Formula; Case; Method; Remark; Result
a-InGaZnO (In:Ga:Zn = 5:1:6); "Zn atom (neighbours O at 1.92, 1.98 and 1.99 Å; H at 1.71 Å; nearest metal Zn at 3.01 Å; 1.71 Å from the defect) at an O vacancy holding two H (charge +1; as two H on metals; the missing O was bonded to 4 Zn; nearest metals Zn at 1.8 Å, Zn at 1.9 Å, Zn at 1.9 Å, Zn at 2.1 Å and Ga at 3.5 Å)"; LAK on r²SCAN geometries; "a learned potential made the glass; the structure isn't a minimum in HSE06; this form is never the stable one in HSE06"; "s-projected atomic spin population (PAW sphere) 0.004 electrons; p-projected spin density integrated over the atomic PAW sphere 0.013 electrons; local d spin magnetization in the PAW sphere 0.022 electrons"
a-InGaZnO₄; "O atom (bonded to 1 In, 2 Ga and 1 Zn; 2.75 Å from the defect) at an O vacancy holding one H (charge -1; as H on metal; the missing O was bonded to 1 In, 1 Ga and 1 Zn; nearest metals In at 1.5 Å, Ga at 1.6 Å, Ga at 2.6 Å, Ga at 3.5 Å and Ga at 3.6 Å)"; HSE06 on r²SCAN geometries; "such values missed their lab check; a learned potential made the glass; the structure isn't a minimum in HSE06; metals trap two of the electrons, and in HSE06 such forms are almost never as stable as charge +1"; ¹⁷O quadrupole coupling constant (C_Q) 2.76 MHz
InGaZnO₄:Nb (R3m) at a doping concentration of 7.7×10²⁰ cm⁻³ (6.25% of Zn replaced); host crystal with unmixed Ga and Zn layers at its undoped r2SCAN lattice constants, regularly spaced neutral dopants, without spin-orbit effects; LAK on r²SCAN geometries; "not checked against measurements; dopant states pin the Fermi level, so the carrier count is an estimate"; "electron Fermi energy (EF − Ec) from the unperturbed host band structure at the same carrier concentration 1.155 eV; rigid-band DOS at EF of the host at the same n-type carrier concentration 1.8e+21 per eV per cm³"
the reaction CH3C(CH2)CHC(CH3)CH2O* + O* → CH3C(CH)CHC(CH3)CH2O* + OH* on Ru(0001); -; rev-vdW-DF2; this method missed its lab check; transition-state energy relative to the separately adsorbed reactants 1.44 eV